dried a-SiO2 with strained, exposed Si and 1.4 × 10¹⁴ free OH groups per cm², band of the bend of OH bonded to Si (one mode per cell) at the reacting site before the step O-H* + HfCl4 → O-HfCl3* + HCl, 1.5 nm² cell; DFT-PBEsol (remark: not checked against measurements; one small patch, and a learned potential made the glass; rough, from few k-points); infrared intensity (per cell, summed over both in-plane directions): 280 km/mol